When the reaction [C7H5O2]* + HfCl4 → Cl* + [C7H5O2]HfCl3* at a full inhibitor layer of benzoic acid (bound by PhCOOH + OH* → C7H5O2* + H2O; 5.0 per nm²), less one molecule per cell, on a-HfO2 (6.7 OH/nm²) (1.19 nm² cell) is calculated with HSE06-D3(BJ)//r2SCAN+rVV10 (remark: not checked against measurements; an unconfirmed saddle; one patch of a glass that a learned potential made), the ETS − E(separated reactants) is -0.06 eV and the activation barrier from the adsorbed state is 0.60 eV.